First-principles data

r2SCAN+U gives MoURbO₆ (space group Imma, #74) a V/N of 17.0 Å3/atom.